With PBE, we obtain for delafossite CoCuO2 (space group R-3m, #166) a ρ of 6.34 g cm⁻³, a formation energy ΔEcp relative to the most competing phases of -35 meV/atom and a cohesive energy of 4.57 eV per atom.